Computed values

Task: estimate the PBEsol+DMFT result for MnReAl in #107.
Answer: maximum PM-phase persistent d-shell moment 0.252 μB, largest unscreened (instantaneous) d-shell local moment 1.932 μB and quasiparticle mass enhancement 1.254